First-principles data

PbGe2Te3 (Cm) by HSE06 -> theoretical direct gap Eg,dir 1.198 eV, directional harmonic mean hole mass ⟨1/mh*⟩⁻¹ 0.201 m₀
delafossite RhPdO2 by vdW-DF3-opt1 -> V/N 11.9 Å³/atom
FeNiP (P-62m), sheared by +5.4% between the [11-20] and [0001] axes by SevenNet-l3i5 (machine-learned potential) -> ΔE vs. the undeformed cell 7.125 meV atom⁻¹, τ 3.909 GPa
Ba2IrPdO6 (Fm-3m) by TM (remark: not the ground state) -> theoretical energy gap 0.00 eV
Sc2In2BN5 (R3m) by HSE06 -> formation enthalpy -0.28 eV atom⁻¹
In2Ga2SbN5 (R3m) by r2SCAN -> crystal density 6.522 g/cm^3, mean nearest-neighbor separation 2.044 Å, lattice constant a 3.361 Å, unit cell dimension c 43.78 Å, mean distance between the antimony site and the 4 closest atoms 2.302 Å
Ta4ZnC2S (P-6m2) by LDA -> density of electronic states g(E) within roughly 0.2 eV on either side of the Fermi level 0.434 states/eV per atom
Ga3Al3Sb4As2 (P3m1) by PET-OMat-S (machine-learned potential) (remark: without LO-TO splitting) -> highest phonon wavenumber at q = 0 (without LO–TO splitting) 326 cm⁻¹
MgZnO2 (P-4m2) by LDA (VWN) (remark: doubtful: it includes the strain energy of another functional's geometry) -> alloy formation enthalpy from the F-43m parent compounds ZnO and MgO -13.05 meV atom⁻¹
GaAl3N2P2 (P3m1) by MACE-MPA-0 (machine-learned potential) -> shear modulus (VRH average) 43.26 GPa, E_Hill 113.3 GPa, C11 146.4 GPa, C12 65.73 GPa, C13 66.80 GPa, C33 209.9 GPa
GaAl2P3 (Imm2) by PET-OMAD-S (machine-learned potential) -> θD from elastic constants 465.1 K
YHfZr2 (Cmmm) by HSE06 -> theoretical energy gap 0.00 eV
Cs2Na2Mg4As3P (I4mm), at 2 GPa by r2SCAN -> theoretical direct gap Eg,dir 1.509 eV
Pd2RhAl (P4/mmm) by HISS -> theoretical energy gap 0.00 eV
In3GaP3As (Cm), ε_biax = +2.4% in the (001) plane by LDA (remark: doubtful: the gap is so narrow that the bands may be crossed or inverted) -> theoretical energy gap 0.08 eV
Y2Sc (Cmcm) by HSE06 -> density of electronic states g(E) within roughly 0.4 eV on either side of the Fermi level 1.442 states/eV per atom